CF2O* → CFO* + F* on Ru(0001); harmonic transition-state theory on RPBE//rev-vdW-DF2; log10 of the rate constant of the forward reaction in s⁻¹ at 200 °C: 11.5; log10 of the rate constant of the forward reaction in s⁻¹ at 300 °C: 11.7; log10 of the rate constant of the forward reaction in s⁻¹ at 400 °C: 11.8; log10 of the site-normalized backward rate constant in s⁻¹ at unit coverages, 300 °C: 2.4; log10 of the reactive uptake coefficient per gas-surface collision at T = 300 °C: -5.7